First-principles data

With DFT (r2SCAN), we obtain for Nb5VRu2 (I4/mmm) a stiffness coefficient c11 of 392 GPa, a stiffness coefficient c12 of 129 GPa, a stiffness coefficient c13 of 135 GPa, a stiffness coefficient c33 of 388 GPa, a stiffness coefficient c44 of 61.9 GPa and a stiffness coefficient c66 of 56.6 GPa. With DFT (r2SCAN), we obtain for Ca2Au3Ga4Sn (P-4m2) a number of electrons in occupied 5s states per Sn atom of 1.3, a centroid of the occupied Sn 5s PDOS (E_F = 0) of -7.85 eV, a number of electrons in occupied 5p states per Sn atom of 2.8 and a centroid of the occupied Sn 5p PDOS (E_F = 0) of -3.95 eV.